third transition state in the aqueous cleavage of the Si-Si bond of SiH(OH)-SiH2 in the ring SiH(OH)(SiH2)5 (a cluster model of amorphous silicon) by OH⁻, 3 further explicit waters, etchant at 1 mol/L, associative path; at this point: H transfer | B3LYP-D4/C-PCM | Si–Si_LG distance (LG: leaving group): 4.140 Å | magnitude of the unstable-mode frequency: 1127 cm-1
second intermediate in the aqueous cleavage of the Si-Si bond of Si(OH)3-Si(SiH3)2GeH3 (a cluster model of SiGe) by water, 3 further explicit waters, in pure water, associative path; at this point: with the bond broken and a new group on the center | B3LYP-D4/C-PCM | Si–Si_LG distance (LG: leaving group): 4.128 Å
second transition state in the aqueous oxidation of the Si-Si bond of SiH(OSiH3)2-SiH3 (a cluster model of silicon's native oxide) by H2O2 with F⁻, 3 further explicit waters, etchant at 1 mol/L, its parts already together, multistep oxidation; at this point: Si-O forms, Si-Si breaks and O-O breaks | B3LYP-D4/C-PCM | Si–Si_LG distance (LG: leaving group): 2.446 Å | magnitude of the unstable-mode frequency: 469 cm-1
third intermediate in the aqueous cleavage of the Si-Si bond of Si(SiH3)2F-SiH3 (a cluster model of silicon) by NH2O⁻, 3 further explicit waters, etchant at 1 mol/L, associative path; at this point: with the bond broken and a new group on the center | B3LYP-D4/C-PCM | Si–Si_LG distance (LG: leaving group): 4.589 Å
second transition state in the aqueous cleavage of the Si-Si bond of SiH2(SiH3)-SiH3 (a cluster model of silicon) by OH⁻, 6 further explicit waters, etchant at 1 mol/L, associative path; at this point: Si-Si breaks | B3LYP-D4/C-PCM | Si–Si_LG distance (LG: leaving group): 2.887 Å | magnitude of the unstable-mode frequency: 62 cm-1
the third transition state in the aqueous cleavage of the Si-Si bond of Si(OH)-Si at a corner of a ten-atom cage cut from silicon and capped with H, as on a (111) face (a cluster model of silicon) by HF2⁻ with NH4⁺, 3 further explicit waters, etchant at 1 mol/L, its parts already together, associative path; at this point: 2 H transfers | B3LYP-D4/C-PCM | Si–Si_LG distance (LG: leaving group): 4.102 Å | magnitude of the unstable-mode frequency: 615 cm-1
first transition state in the aqueous cleavage of the Si-Si bond of Si(OH)3-Si(OH)3 (a cluster model of silicon) by HF, 3 further explicit waters, etchant at 1 mol/L, associative path; at this point: Si-F forms | B3LYP-D4/C-PCM | Si–Si_LG distance (LG: leaving group): 2.335 Å | magnitude of the unstable-mode frequency: 122 cm-1 | bond-forming Si–F distance: 2.129 Å | angle between the incoming and leaving groups at the reaction center: 79 °
intermediate in the aqueous oxidation of the Si-Si bond of Si(OH)-Si at a corner of a ten-atom cage cut from silicon and capped with H, as on a (111) face (a cluster model of silicon) by peracetic acid with HF, 3 further explicit waters, etchant at 1 mol/L, its parts already together, multistep oxidation; at this point: adduct | B3LYP-D4/C-PCM | Si–Si_LG distance (LG: leaving group): 2.465 Å
the second intermediate in the aqueous cleavage of the Si-Si bond of SiHF2-SiH3 (a cluster model of silicon) by water (helped by NH3), 3 further explicit waters, etchant at 1 mol/L, associative path; at this point: with the bond broken and a new group on the center | B3LYP-D4/C-PCM | Si–Si_LG distance (LG: leaving group): 3.929 Å | new-bond length d(Si–O): 1.605 Å | angle between the newly formed bond and the leaving-group bond: 90 °
second intermediate in the aqueous cleavage of the Si-Si bond of SiH(OH)-Si on an edge of a ten-atom cage cut from silicon and capped with H, as on a (100) face (a cluster model of silicon) by NH2O⁻, 3 further explicit waters, etchant at 1 mol/L, associative path; at this point: with the bond broken and a new group on the center | B3LYP-D4/C-PCM | Si–Si_LG distance (LG: leaving group): 4.351 Å
second intermediate in the aqueous cleavage of the Si-Si bond of Si(OH)3-Si(OH)3 (a cluster model of silicon) by HF2⁻, 3 further explicit waters, etchant at 1 mol/L, associative path; at this point: with the bond broken and a new group on the center | B3LYP-D4/C-PCM | Si–Si_LG distance (LG: leaving group): 4.009 Å | new-bond length d(Si–F): 1.613 Å | angle between the newly formed bond and the leaving-group bond: 155 °
third first-order saddle point for OH⁻-induced rupture of the Si-Si bond in a Si(SiH3)(OH)2-SiH3 cluster representing silicon, in aqueous solution, no further explicit waters, etchant at 1 mol/L, associative path; at this point: H transfer | B3LYP-D4/C-PCM | Si–Si_LG distance (LG: leaving group): 4.110 Å | magnitude of the unstable-mode frequency: 1133 cm-1
the intermediate in the aqueous cleavage of the Si-Si bond of SiH(SiH3)2-SiH3 (a cluster model of silicon) by F⁻, 6 further explicit waters, etchant at 1 mol/L, direct path with no adduct; at this point: with the bond broken and a new group on the center | B3LYP-D4/C-PCM | Si–Si_LG distance (LG: leaving group): 6.165 Å | new-bond length d(Si–F): 1.680 Å | angle between the newly formed bond and the leaving-group bond: 138 °
first intermediate in the aqueous cleavage of the Si-Si bond of SiH(OH)-Si on an edge of a ten-atom cage cut from silicon and capped with H, as on a (100) face (a cluster model of silicon) by water (helped by H3PO4), 3 further explicit waters, etchant at 1 mol/L, associative path; at this point: adduct | B3LYP-D4/C-PCM | Si–Si_LG distance (LG: leaving group): 2.513 Å
the third transition state in the aqueous cleavage of the Si-Si bond of Si(OH)3-SiH(SiH3)2 (a cluster model of silicon) by water, 3 further explicit waters, in pure water, associative path; at this point: H transfer | B3LYP-D4/C-PCM | Si–Si_LG distance (LG: leaving group): 4.606 Å | magnitude of the unstable-mode frequency: 753 cm-1
TS1 along the solution-phase (water) Si-Si bond-cleavage path of Si(OH)3-SiF3, a Si cluster model, by HF, 3 further explicit waters, etchant at 1 mol/L, associative path; at this point: Si-F forms and 2 H transfers | B3LYP-D4/C-PCM | Si–Si_LG distance (LG: leaving group): 2.316 Å | magnitude of the unstable-mode frequency: 110 cm-1 | bond-forming Si–F distance: 2.092 Å | angle between the incoming and leaving groups at the reaction center: 73 °
the first transition state in the aqueous cleavage of the Si-Si bond of Si(OH)3-SiH2CH3 (a cluster model of carbon-doped silicon) by HF2⁻, 3 further explicit waters, etchant at 1 mol/L, associative path; at this point: Si-F forms and H transfer | B3LYP-D4/C-PCM | Si–Si_LG distance (LG: leaving group): 2.328 Å | magnitude of the unstable-mode frequency: 150 cm-1 | bond-forming Si–F distance: 2.317 Å | angle between the incoming and leaving groups at the reaction center: 76 °
second intermediate in the aqueous cleavage of the Si-Si bond of SiH3-SiH3 (a cluster model of silicon) by OH⁻, no further explicit waters, etchant at 1 mol/L, associative path; at this point: with the bond broken and a new group on the center | B3LYP-D4/C-PCM | Si–Si_LG distance (LG: leaving group): 4.175 Å | new-bond length d(Si–O): 1.650 Å | angle between the newly formed bond and the leaving-group bond: 47 °
first transition state in the aqueous oxidation of the Si-Si bond of Si(SiH3)2F-SiH3 (a cluster model of silicon) by H2O2 with HF, 3 further explicit waters, etchant at 1 mol/L, its parts already together, multistep oxidation; at this point: Si-O forms and H transfer | B3LYP-D4/C-PCM | Si–Si_LG distance (LG: leaving group): 2.350 Å | magnitude of the unstable-mode frequency: 237 cm-1 | bond-forming Si–O distance: 2.078 Å | angle between the incoming and leaving groups at the reaction center: 87 °
the third transition state in the aqueous oxidation of the Si-Si bond of SiF3-SiF3 (a cluster model of silicon) by HO2⁻, 3 further explicit waters, etchant at 1 mol/L, multistep oxidation; at this point: Si-O forms, Si-Si breaks, O-O breaks and 3 H transfers | B3LYP-D4/C-PCM | Si–Si_LG distance (LG: leaving group): 2.428 Å | magnitude of the unstable-mode frequency: 407 cm-1